Simulation summary

Compound	Symmetry	Method	ε$_1$ at 633 nm	Imaginary permittivity ε″ at 633 nm
Y-Ir compound Y$_2$Ir	Pnma	r²SCAN	1.4	16
Ca-Pt-Al compound Ca$_2$Pt$_3$Al$_9$	Cmcm	r²SCAN	19	24
Sc-Co-Ru compound Sc$_5$Co$_4$Ru	P4/mmm	r²SCAN	5.1	17
Ba2AgZn6Al	C2/m	r²SCAN	-13	17
yttrium rhodium silicide YRh$_2$Si$_2$	P4/nmm	r²SCAN	-0.42	13
Tb-Cd compound TbCd$_3$	Cmcm	r²SCAN	-7.7	15
Lu-Pd-Ga compound Lu$_4$PdGa$_{12}$	Im-3m	r²SCAN	-6.5	27
HfGaSi	Cmcm	r²SCAN	9.7	17